DFT results

When the reaction O-H* + Zr(NEtMe)4 → O-Zr(NEtMe)3* + HNEtMe (first ligand exchange) on α-cristobalite SiO2(101) with 4.9 single silanols per nm² (1.63 nm² cell) is calculated with r2SCAN+rVV10 (remark: this method missed its lab check on barriers; no saddle was found), the activation barrier (from the start of the path) is 0.00 eV.
We ran RPBE//r2SCAN+rVV10 on the reaction Si-H* + AlCl3 → Si-AlCl2* + HCl (ligand exchange on a hydrogen-ended surface) on H-passivated Si(100)-(2×1), each dimer atom bonded to one H (1.18 nm² simulation cell) (remark: not checked against measurements) and found that its activation barrier (from the adsorbed state) is 1.44 eV, its transition-state energy (relative to the separated reactants) is 1.50 eV, its reverse barrier (from the adsorbed products) is 0.41 eV and its overall barrier (largest rise from any state to a later one, desorption included) is 1.50 eV.